DFT results

formula, space group, system, method, remark, result
c-BN, -, B-site Ta (Ta_B), HSE06, -, "zero-phonon line energy E_ZPL for capture of an electron by the defect with charge +2 3.34 eV; lattice reorganization energy λ (e⁻ capture, initial q = +2) 0.49 eV; ⟨ħω⟩ (e⁻ capture, initial q = +2) 131 meV; lower bound on the Huang–Rhys factor S for electron capture in charge state +2 3.8; classical barrier height Eb for radiationless electron capture at defect charge +2 4.12 eV; peak photon energy emitted if electron capture by the +2 charge state is radiative 2.85 eV"
cristobalite-like GeSe2, I-42d, Fe on Ge's site, DD-RSH-CAM, this method missed its lab check on levels, zero-phonon energy for hole capture at a centre of charge -2 1.93 eV; structural relaxation energy after a defect of charge -2 captures a hole 0.25 eV; mean energy of the phonons coupled to hole capture by a centre of charge -2 30 meV; lower bound on the HR factor for hole capture at charge -2 8.4; classical hole capture barrier from the configuration coordinate diagram (initial charge -2) 2.78 eV; PL peak position for radiative hole capture by the -2 charge state 1.68 eV
ordered PbZr0.5Ti0.5O3, R3m, H interstitial (H_i), DD-RSH-CAM, a lower state may be missing; this method missed its lab check on levels, zero-phonon energy for hole capture at a centre of charge 0 3.26 eV; structural relaxation energy after a defect of charge 0 captures a hole 1.06 eV; mean energy of the phonons coupled to hole capture by a centre of charge 0 81 meV; lower bound on the HR factor for hole capture at charge 0 13.1; classical hole capture barrier from the configuration coordinate diagram (initial charge 0) 1.14 eV; PL peak position for radiative hole capture by the 0 charge state 2.20 eV
monoclinic ZrO2, P21/c, interstitial Co, DD-RSH-CAM, a lower state may be missing; this method missed its lab check on levels, zero-phonon energy for hole capture at a centre of charge +1 4.39 eV; structural relaxation energy after a defect of charge +1 captures a hole 1.06 eV; mean energy of the phonons coupled to hole capture by a centre of charge +1 66 meV; lower bound on the HR factor for hole capture at charge +1 15.9; classical hole capture barrier from the configuration coordinate diagram (initial charge +1) 2.63 eV; PL peak position for radiative hole capture by the +1 charge state 3.33 eV
3C-SiC, F-43m, C-site Cd (Cd_C), DD-RSH-CAM, a lower state may be missing, "zero-phonon line energy E_ZPL for capture of an electron by the defect with charge +3 1.25 eV; lattice reorganization energy λ (e⁻ capture, initial q = +3) 0.16 eV; peak photon energy emitted if electron capture by the +3 charge state is radiative 1.09 eV; spectral width of the emission at room temperature (e⁻ capture, initial q = +3) 0.21 eV"
ZnInGaO4, R3m, "O-site B (B_O), substitutional site 3a, coordination number 3 with Ga ligands, mean bond length at the site 1.91 Å", r2SCAN with HSE06 band edges, an unsure finite-size correction, "zero-phonon line energy E_ZPL for capture of an electron by the defect with charge +5 1.59 eV; lattice reorganization energy λ (e⁻ capture, initial q = +5) 0.76 eV; ⟨ħω⟩ (e⁻ capture, initial q = +5) 24 meV; lower bound on the Huang–Rhys factor S for electron capture in charge state +5 31.7; classical barrier height Eb for radiationless electron capture at defect charge +5 0.23 eV; spectral width of the emission at room temperature (e⁻ capture, initial q = +5) 0.48 eV"
ordered Sc0.125Al0.875N, Cm, "Sc-site La (La_Sc), alloy with an ordered atomic arrangement", r2SCAN with HSE06 band edges + a polaron self-interaction correction, -, "zero-phonon line energy E_ZPL for capture of an electron by the defect with charge +1 4.10 eV; lattice reorganization energy λ (e⁻ capture, initial q = +1) 0.65 eV; ⟨ħω⟩ (e⁻ capture, initial q = +1) 68 meV; lower bound on the Huang–Rhys factor S for electron capture in charge state +1 9.6; classical barrier height Eb for radiationless electron capture at defect charge +1 4.52 eV; spectral width of the emission at room temperature (e⁻ capture, initial q = +1) 0.53 eV"
cubic diamond (C), -, substitutional Cd impurity (Cd_C), r2SCAN with HSE06 band edges, -, zero-phonon energy for hole capture at a centre of charge -1 2.70 eV; structural relaxation energy after a defect of charge -1 captures a hole 0.08 eV; mean energy of the phonons coupled to hole capture by a centre of charge -1 118 meV; lower bound on the HR factor for hole capture at charge -1 0.7; classical hole capture barrier from the configuration coordinate diagram (initial charge -1) 20.78 eV; PL band width W(300 K) for hole capture by the -1 state 0.24 eV
rutile SnO2, P4_2/mnm, Pd interstitial (Pd_i), HSE06, a lower state may be missing; this method missed its lab check on levels, "zero-phonon line energy E_ZPL for capture of an electron by the defect with charge +3 1.67 eV; lattice reorganization energy λ (e⁻ capture, initial q = +3) 1.28 eV; ⟨ħω⟩ (e⁻ capture, initial q = +3) 59 meV; lower bound on the Huang–Rhys factor S for electron capture in charge state +3 21.6; classical barrier height Eb for radiationless electron capture at defect charge +3 0.03 eV"
ordered Ge0.25Si0.75, P-4m2, "W interstitial (W_i), alloy with an ordered atomic arrangement", DD-RSH-CAM, a lower state may be missing; this method missed its lab check on levels, "zero-phonon line energy E_ZPL for capture of an electron by the defect with charge +1 0.59 eV; lattice reorganization energy λ (e⁻ capture, initial q = +1) 0.06 eV; peak photon energy emitted if electron capture by the +1 charge state is radiative 0.53 eV; spectral width of the emission at room temperature (e⁻ capture, initial q = +1) 0.13 eV"
FeSi-type RuSi, -, Cr interstitial (Cr_i), r2SCAN with HSE06 band edges, an unsure finite-size correction; a lower state may be missing; this method missed its lab check on levels, "zero-phonon line energy E_ZPL for capture of an electron by the defect with charge +3 0.37 eV; lattice reorganization energy λ (e⁻ capture, initial q = +3) 0.01 eV; spectral width of the emission at room temperature (e⁻ capture, initial q = +3) 0.05 eV"
2H-WSe2, -, Mn interstitial (Mn_i), HSE06, a lower state may be missing; this method missed its lab check on levels, zero-phonon energy for hole capture at a centre of charge +1 1.01 eV; structural relaxation energy after a defect of charge +1 captures a hole 0.02 eV; PL peak position for radiative hole capture by the +1 charge state 1.00 eV; PL band width W(300 K) for hole capture by the +1 state 0.07 eV
A-type La2O3, -, W interstitial (W_i), r2SCAN with HSE06 band edges, a lower state may be missing; an unsure finite-size correction, "zero-phonon line energy E_ZPL for capture of an electron by the defect with charge +6 2.80 eV; lattice reorganization energy λ (e⁻ capture, initial q = +6) 0.96 eV; ⟨ħω⟩ (e⁻ capture, initial q = +6) 65 meV; lower bound on the Huang–Rhys factor S for electron capture in charge state +6 14.7; classical barrier height Eb for radiationless electron capture at defect charge +6 0.88 eV; spectral width of the emission at room temperature (e⁻ capture, initial q = +6) 0.64 eV"
ordered In0.125Al0.875N, Cm, "Fe interstitial (Fe_i), alloy with an ordered atomic arrangement", r2SCAN with HSE06 band edges, a lower state may be missing, zero-phonon energy for hole capture at a centre of charge 0 3.43 eV; structural relaxation energy after a defect of charge 0 captures a hole 0.66 eV; PL band width W(300 K) for hole capture by the 0 state 0.56 eV
sinoite (Si2ON2), -, Cr interstitial (Cr_i), HSE06, a lower state may be missing; this method missed its lab check on levels, "zero-phonon line energy E_ZPL for capture of an electron by the defect with charge +2 4.45 eV; lattice reorganization energy λ (e⁻ capture, initial q = +2) 1.47 eV; ⟨ħω⟩ (e⁻ capture, initial q = +2) 63 meV; lower bound on the Huang–Rhys factor S for electron capture in charge state +2 23.2; classical barrier height Eb for radiationless electron capture at defect charge +2 1.50 eV; peak photon energy emitted if electron capture by the +2 charge state is radiative 2.98 eV"
zinc-blende AlSb, -, Al-site Fe (Fe_Al), r2SCAN+rVV10 with HSE06 band edges, this method missed its lab check on levels, "zero-phonon line energy E_ZPL for capture of an electron by the defect with charge 0 0.98 eV; lattice reorganization energy λ (e⁻ capture, initial q = 0) 0.10 eV; spectral width of the emission at room temperature (e⁻ capture, initial q = 0) 0.17 eV"
CuAu-ordered Ga0.5Al0.5As, P-4m2, "Ga-site Ba (Ba_Ga), alloy with an ordered atomic arrangement", r2SCAN with HSE06 band edges, this method missed its lab check on levels, "zero-phonon line energy E_ZPL for capture of an electron by the defect with charge 0 1.12 eV; lattice reorganization energy λ (e⁻ capture, initial q = 0) 0.26 eV; ⟨ħω⟩ (e⁻ capture, initial q = 0) 22 meV; classical barrier height Eb for radiationless electron capture at defect charge 0 0.70 eV; spectral width of the emission at room temperature (e⁻ capture, initial q = 0) 0.28 eV"
alpha-Al2O3, R-3c, interstitial K, DD-RSH-CAM, a lower state may be missing; the carriers may be the host's own; this method missed its lab check on levels, zero-phonon energy for hole capture at a centre of charge 0 8.60 eV; structural relaxation energy after a defect of charge 0 captures a hole 1.85 eV; mean energy of the phonons coupled to hole capture by a centre of charge 0 66 meV; lower bound on the HR factor for hole capture at charge 0 27.9; classical hole capture barrier from the configuration coordinate diagram (initial charge 0) 6.16 eV; PL peak position for radiative hole capture by the 0 charge state 6.75 eV
2H-MoS2, -, Mo-site K (K_Mo), DD-RSH-CAM, not converged with the cell's size; a lower state may be missing, "zero-phonon line energy E_ZPL for capture of an electron by the defect with charge -1 0.82 eV; lattice reorganization energy λ (e⁻ capture, initial q = -1) 0.17 eV; ⟨ħω⟩ (e⁻ capture, initial q = -1) 23 meV; lower bound on the Huang–Rhys factor S for electron capture in charge state -1 7.5; classical barrier height Eb for radiationless electron capture at defect charge -1 0.61 eV; peak photon energy emitted if electron capture by the -1 charge state is radiative 0.65 eV"
α-Ga2O3, -, O-site N (N_O), DD-RSH-CAM, this method missed its lab check on levels, zero-phonon energy for hole capture at a centre of charge -1 3.26 eV; structural relaxation energy after a defect of charge -1 captures a hole 1.27 eV; mean energy of the phonons coupled to hole capture by a centre of charge -1 58 meV; lower bound on the HR factor for hole capture at charge -1 22.1; classical hole capture barrier from the configuration coordinate diagram (initial charge -1) 0.77 eV; PL peak position for radiative hole capture by the -1 charge state 1.99 eV
zinc-blende GaAs, F-43m, Ni interstitial (Ni_i), r2SCAN with HSE06 band edges, a lower state may be missing, "zero-phonon line energy E_ZPL for capture of an electron by the defect with charge +1 1.04 eV; lattice reorganization energy λ (e⁻ capture, initial q = +1) 0.13 eV; ⟨ħω⟩ (e⁻ capture, initial q = +1) 24 meV; lower bound on the Huang–Rhys factor S for electron capture in charge state +1 5.4; classical barrier height Eb for radiationless electron capture at defect charge +1 1.62 eV; spectral width of the emission at room temperature (e⁻ capture, initial q = +1) 0.20 eV"
β-Si3N4, -, Zn interstitial (Zn_i), r2SCAN with HSE06 band edges, a lower state may be missing, zero-phonon energy for hole capture at a centre of charge 0 3.05 eV; structural relaxation energy after a defect of charge 0 captures a hole 0.87 eV; mean energy of the phonons coupled to hole capture by a centre of charge 0 74 meV; classical hole capture barrier from the configuration coordinate diagram (initial charge 0) 1.35 eV; PL band width W(300 K) for hole capture by the 0 state 0.63 eV
cubic BAs, -, As-site Cl (Cl_As), HSE06, -, "zero-phonon line energy E_ZPL for capture of an electron by the defect with charge +1 1.05 eV; lattice reorganization energy λ (e⁻ capture, initial q = +1) 0.11 eV; ⟨ħω⟩ (e⁻ capture, initial q = +1) 51 meV; lower bound on the Huang–Rhys factor S for electron capture in charge state +1 2.1; classical barrier height Eb for radiationless electron capture at defect charge +1 2.10 eV; peak photon energy emitted if electron capture by the +1 charge state is radiative 0.95 eV"
zinc-blende AlAs, F-43m, Si on As's site, HSE06, not checked against measurements, "zero-phonon line energy E_ZPL for capture of an electron by the defect with charge 0 1.40 eV; lattice reorganization energy λ (e⁻ capture, initial q = 0) 0.29 eV; ⟨ħω⟩ (e⁻ capture, initial q = 0) 42 meV; lower bound on the Huang–Rhys factor S for electron capture in charge state 0 6.9; classical barrier height Eb for radiationless electron capture at defect charge 0 1.06 eV; peak photon energy emitted if electron capture by the 0 charge state is radiative 1.11 eV"